First-principles data

formula & symmetry & system & functional & computed band gap [eV] \\
\hline
ordered Sc0.6In0.2Al0.2N & No. 160 & -1.5% biaxial strain parallel to (10-10) & DFT (PBEsol) & 0.8 \\